Calculated properties

We ran r2SCAN meta-GGA on a Zn atom (bonded to 4 O; 3.00 Å from the defect) at an O vacancy holding one H (charge -1; as H on metal; the missing O was bonded to 2 Ga and 1 Zn; nearest metals Ga at 1.6 Å, Zn at 1.7 Å, Ga at 2.1 Å, Ga at 3.1 Å and Zn at 3.5 Å) in amorphous InGaZnO4 quenched at 3 K/ps (remark: such values missed their lab check; a learned potential made the glass; it may ionize in a larger cell; metals trap two of the electrons, and in HSE06 such forms are almost never as stable as charge +1) and found that its nuclear quadrupole coupling constant C_Q of ⁶⁷Zn is -8.3 MHz and its quadrupole asymmetry parameter η is 0.88.